RbKAuP (space group No. 40), neutral hydrogen interstitial, 32 atoms per supercell; r2SCAN meta-GGA; largest atomic shift in the host crystal: 0.149 angstrom